{"compound": "AsLiNi", "space_group": "P63/mmc", "method": "PBE", "average volume per atom [Å^3/atom]": 15}
{"compound": "BaCdO6Si2", "space_group": "C2/c", "method": "r2SCAN", "crystal density [g/cm³]": 4.98, "cohesive energy (E_coh) [eV/atom]": 5.73}
{"compound": "Li2PtIn", "space_group": "F-43m", "method": "r2SCAN", "crystal density [g/cm³]": 8.49, "cohesive energy (E_coh) [eV/atom]": 3.44, "N(E_F) [per eV per atom]": 0.34}
{"compound": "BaCa2F6", "space_group": "Immm", "method": "r2SCAN", "crystal density [g/cm³]": 3.96, "energy relative to competing phases [meV per atom]": 55, "cohesive energy (E_coh) [eV/atom]": 5.43}
{"compound": "NiAs-type manganese monoantimonide", "space_group": "P63/mmc", "method": "r2SCAN", "magnetic polarization (J = μ_0M) from r2SCAN [T]": 1.00}
{"compound": "CsF6K2Y", "space_group": "F-43m", "method": "HSE06", "calculated smallest valence-to-conduction band separation at the same k-point [eV]": 8.28}
{"compound": "TlSnCl3", "space_group": "Pnma", "method": "PBE", "average volume per atom [Å^3/atom]": 35}
{"compound": "rock salt potassium bromide", "space_group": "Fm-3m", "method": "HSEsol", "magnetic moment [Bohr magnetons per atom]": 0.0}